DFT results

## KRh2P2 (I4/mmm), (101) facet, film thickness 3.7 Å
HSE results
density of states within about 0.2 eV of the Fermi energy: 0.590 states/eV per atom

## Cd2HgZnS4 (Pm)
optB88-vdW results
calculated maximum gap around the Fermi energy: 0.632 eV
calculated energy of the lowest unoccupied state relative to the highest occupied state: 0.632 eV

## FePd2Ni5 (I4/mmm), neutral Pd vacancy, 32-atom cell, from the pure elements
MACE-MPA-0 (machine-learned potential) results
defect formation enthalpy ΔH_f: 1.24 eV

## ZrPd2Cu (Pmmn), Hf substituting for Zr, 1 in 8
MACE-MPA-0 (machine-learned potential) results
energy of substitution: -0.13 eV

## TaPtTe5 (Cmcm), sheet, 1 layer
PET-MAD-S 1.6 (machine-learned potential) results
remark: doubtful: it includes the strain energy of another functional's geometry
E_form: -0.38 eV atom⁻¹

## triclinic copper tungstate, (100) facet, film thickness 13.9 Å
GGA-PBEsol results
remark: not the ground state
density of states within about 0.2 eV of the Fermi energy: 0.372 states/eV per atom
DOS spin polarization near E_F: -24.58 %
largest local magnetic moment (spin contribution): 0.511 Bohr magnetons

## VCr8 (I4/mmm)
TM results
remark: doubtful: it includes the strain energy of another functional's geometry
E_form: 0.00 eV atom⁻¹

## Zr6MoRh (I4/mmm), (100) facet, film thickness 7.0 Å
r²SCAN results
⟨d_NN⟩: 2.820 Å
separation of the film's two opposite outermost atomic planes: 4.623 Å
minimum distance between any two atoms: 2.719 Å

## Ti4GaGe7 (C2), neutral Ge vacancy (V_Ge) (site 2 of 5), 48-atom supercell, referenced to the pure elements
SevenNet-0 (machine-learned potential) results
defect formation enthalpy ΔH_f: 0.32 eV

## B8 aluminum phosphide
HSE results
remark: doubtful
density of states within about 0.4 eV of the Fermi energy: 0.134 states/eV per atom

## SrTiO3 (R-3c), neutral O vacancy, 40-atom cell
r2SCAN-L results
remark: doubtful: the moment doesn't fit the electron count, so bands are partly filled on this k-mesh
M_tot per cell: 1.251 Bohr magnetons
largest local magnetic moment (spin contribution): 0.206 Bohr magnetons

## RbICl (P-1), Na at the Rb position (Na_Rb), 1 in every 10 substituted
HSE results
calculated maximum gap around the Fermi energy: 2.913 eV
calculated energy of the lowest unoccupied state relative to the highest occupied state: 2.913 eV

## FrScSe2 (P63/mmc), As substituting for Se, 1 in 16
r²SCAN results
calculated maximum gap around the Fermi energy: 0.976 eV
calculated energy of the lowest unoccupied state relative to the highest occupied state: 0.000 eV

## MgAs2P2 (P21/c)
r2SCAN+rVV10 results
E_onset (α = 10 μm⁻¹): 2.124 eV
optical reflectivity at a wavelength of 589 nm: 34.13 %
index of refraction at 589 nm: 3.750
imaginary part of the refractive index at 589 nm: 0.457
index of refraction at 193 nm: 1.873
imaginary part of the refractive index at 193 nm: 2.650

## Mg2Cd3Zn3S8 (Pm), neutral Zn antisite on the Cd site (Zn_Cd) (site 1 of 3), 32-atom simulation cell
HSE results
calculated maximum gap around the Fermi energy: 2.902 eV
calculated energy of the lowest unoccupied state relative to the highest occupied state: 2.902 eV

## Ag5In3 (Cmmm), Pt at the Ag position (Pt_Ag) (site 1 of 3), 1 in every 20 substituted
HSE results
remark: doubtful
energy of substitution: -0.74 eV